Within a collision-limit estimate on r²SCAN-D4//PBE0-D3(BJ) with Lindemann falloff, the gas-phase reaction Al(Me-amd)Cl2 → Al(CH3NC(CH3)NCH2)Cl2 + H (Me-amd: N,N'-dimethylacetamidinate) (remark: not checked against measurements) is found to have a common logarithm of an upper bound to k in s⁻¹ at 300 °C, N₂ bath gas at 100 Pa of -15.2.
Within a collision-limit estimate on r²SCAN-D4//PBE0-D3(BJ) with Lindemann falloff, the gas-phase reaction CH3C(CH3)NH → CH3C(CH3)N + H (remark: not checked against measurements) is found to have a common logarithm of an upper bound to k in s⁻¹ at 300 °C, N₂ bath gas at 100 Pa of -16.1.
the gas-phase reaction Al(dmap)I2 → Al(dmap)I + I (dmap: 1-dimethylamino-2-propoxide) was studied in a collision-limit estimate on ωB97M-V//PBE0-D3(BJ) with Lindemann falloff (remark: not checked against measurements), where its common logarithm of an upper bound to k in s⁻¹ at 300 °C, N₂ bath gas at 100 Pa equals -16.4.
Within a collision-limit estimate on CCSD(T)//PBE0-D3(BJ) with Lindemann falloff, the gas-phase reaction MoOF4 → MoOF3 + F (remark: not checked against measurements) is found to have a common logarithm of an upper bound to k in s⁻¹ at 300 °C, N₂ bath gas at 100 Pa of -19.9.
the gas-phase reaction WH2Cp2 → WHCp2 + H was studied in a collision-limit estimate on ωB97M(2)//PBE0-D3(BJ) with Lindemann falloff (remark: not checked against measurements), where its common logarithm of an upper bound to k in s⁻¹ at 300 °C, N₂ bath gas at 100 Pa equals -11.9.
the gas-phase reaction WF6 → WF5 + F was studied in a collision-limit estimate on r²SCAN-D4//PBE0-D3(BJ) with Lindemann falloff (remark: not checked against measurements), where its common logarithm of an upper bound to k in s⁻¹ at 300 °C, N₂ bath gas at 100 Pa equals -28.7.
Within a collision-limit estimate on r²SCAN-D4//PBE0-D3(BJ) with Lindemann falloff, the gas-phase reaction MoO2Br → MoO2 + Br (remark: not checked against measurements) is found to have a common logarithm of an upper bound to k in s⁻¹ at 300 °C, N₂ bath gas at 100 Pa of -22.4.
the gas-phase reaction Al(N(CH3)2)2I → Al(N(CH3)2)2 + I was studied in a collision-limit estimate on ωB97M-V//PBE0-D3(BJ) with Lindemann falloff (remark: not checked against measurements), where its common logarithm of an upper bound to k in s⁻¹ at 300 °C, N₂ bath gas at 100 Pa equals -16.1.